Computed values

At the r2SCAN level, an O atom (bonded to 3 In and 1 Ga at 1.93 to 2.33 Å) in amorphous In-Ga oxide (In:Ga = 1:2) (defect-free, quenched sample 7) (remark: such values missed their lab check; a learned potential made the glass) shows a C_Q(¹⁷O) of 2.20 MHz and an asymmetry parameter η of the electric field gradient tensor of 0.14.
According to optB88-vdW//rev-vdW-DF2, the reaction Al(CH3CH(CH2)CH3)2(dmap)* → Al(CH3CH(CH2)CH3)2* + dmap* on Al/Cu-terminated η2-CuAl(001) (axes b < c < a) (dmap: 1-dimethylamino-2-propoxide) (remark: this method puts whole depositions too far uphill) has a ΔEr (each adsorbed species calculated separately) of 0.44 eV.
According to optB88-vdW//rev-vdW-DF2, HCl(ads) → Cl(ads) + H(ads) on Al/Rh-terminated RhAl(110) with a preadsorbed Cl coverage of 6.9 nm⁻² (surface cell area 1.01 nm²) (remark: the same calculation in rev-vdW-DF2 missed its lab check on clean surfaces' barriers; the clean surface's value is doubtful) has a TS energy shift, covered minus clean surface, gas-referenced of 0.09 eV.
At the HSE06 on r²SCAN+rVV10 geometries level, Al-doped polar orthorhombic Hf0.5Zr0.5O2 (Pca2₁) with Al on 6.25% of cation sites and charge-compensating vacancies on 1.56% of O sites ((001) thin film, in-plane biaxial strain +1%, one Hf15Zr15Al2O63 quasirandom supercell, homogeneous ferroelectric switching with the path passing through the tetragonal polymorph) (remark: not checked against measurements; the tetragonal structure is distorted) shows a ferroelectric switching barrier of 36.3 meV per formula unit.
According to rev-vdW-DF2, an ordered monolayer of the alkyne C12H5F17 (R-C≡CH → RCC* + ½ H2, R = 1H,1H,2H,2H-perfluorodecyl) on bare RuAl(110) (3.19 molecules per nm², 2 per cell) (remark: not checked against measurements; r2SCAN+rVV10's magnetism here may be an artefact) has an energy change per molecule on reaction of the gas with the uncoated surface (negative if energy is released) of -2.86 eV, an area-normalised energy of reaction between the uncoated substrate and the vapour (negative when exothermic) of -9.1 eV/nm² and a work function of the surface without the monolayer of 4.95 eV.
At the r²SCAN+rVV10 level, the removal of one surface atom as SiF4(g) on (2×1)-reconstructed Si(100) with one Br on every dimer atom after Br→F exchange of 6.8 per nm² (1.18 nm² surface cell) (remark: not checked against measurements; an upper bound) shows an energy of removal at the most favourable site found, using surface ligands where any are needed of 4.25 eV.
According to ωB97X-D3(BJ), the product complex for the gas-phase protonolysis reaction GaF3 + HBr → GaBrF2 + HF (multiplicity = 1) has a H–F distance (bond formed in the reaction) of 0.95 Å and a hydrogen-fluorine bond order from Mayer analysis for the bond that the reaction forms of 0.88.
According to r²SCAN on HSE06 geometries, Hf-site Sc neighboring Hf-site Si in monoclinic HfO2 (charge -2, spin 1/2, about C1 symmetry, nucleus: Si with 3 O at 1.66 to 1.68 Å, part of the defect and with the most spin) (remark: the isotropic part lacks core polarization) has a ²⁹Si a_iso of -1625 MHz and a b(²⁹Si) (A∥ = a + 2b) of -60.4 MHz.
According to RPBE//rev-vdW-DF2, the reaction SiH3CH3* → CH3* + SiH3* on Si-terminated Mo3Si(110) precovered with 7.4 CH3 per nm² (surface cell area 1.35 nm²) (remark: the layer has a lower arrangement that the search missed; the layer rearranges into a higher form than its reference, and a lower one may exist) has an Ea,app (from the gas-phase reactant) of 2.13 eV and a TS energy shift, covered minus clean surface, gas-referenced of 1.90 eV.
According to r²SCAN-D4//ωB97X-D3(BJ), gaseous MoCl5(py)⁻ (triplet, anion of: pentachloro(pyridine)molybdenum) (remark: the singlet is spin-contaminated, so the true gap is probably about twice this) has an Eel(S = 0) − Eel(S = 1) of 0.38 eV.
According to r2SCAN, ZrN [Fm-3m] (under a constant hydrostatic pressure of 4 GPa, in tension along [111], other stresses relaxed, stress and strain counted from the hydrostatic state) has a bond distance r_Zr–N (bond with the largest elongation, ε_tensile = 12.5%) of 2.338 Å, a bond distance r_Zr–N (bond with the largest elongation, ε_tensile = 15%) of 2.353 Å, a bond distance r_Zr–N (bond with the largest elongation, ε_tensile = 17.5%) of 2.370 Å and a bond distance r_Zr–N (bond with the largest elongation, ε_tensile = 20%) of 2.388 Å.
At the LAK on r²SCAN geometries level, an O vacancy (charge +1) in amorphous ternary oxide containing gallium and zinc in a mole ratio of 1 to 5 (remark: not checked against measurements; a learned potential made the glass; such forms are almost never the stable ones; some sites may ionize in a larger cell; some sites aren't minima in HSE06; some sites have a separate and much higher structure than the next lower charge's) shows a square root of the second central moment of the full In, Ga and H EPR hyperfine pattern (mean over 31 sites) of 31.8 mT, a smallest overall electron spin resonance rms line width due to In, Ga and H hyperfine structure among 31 sites of 0.2 mT, a greatest overall electron spin resonance rms line width due to In, Ga and H hyperfine structure among 31 sites of 83.9 mT and a SD (1σ) of the rms width of the whole EPR hyperfine pattern (In, Ga and H nuclei, 31 sites) of 31.5 mT.